DFT results

Within DFT-PBEsol, powellite (CaMoO4) (+1% isotropic strain within the (001) plane) is found to have an out-of-plane strain ε⊥ for the (001) orientation of -0.752 %.
Cd3S2Te in Cm (P1 order) was studied in DFT-HSE06, where its theoretical density equals 5.127 g cm⁻³, its mean nearest-neighbour distance equals 2.596 angstrom, its a equals 7.481 angstrom, its unit-cell parameter b equals 12.97 angstrom, its c equals 7.489 angstrom and its lattice parameter β (conventional cell) equals 109.4 degrees.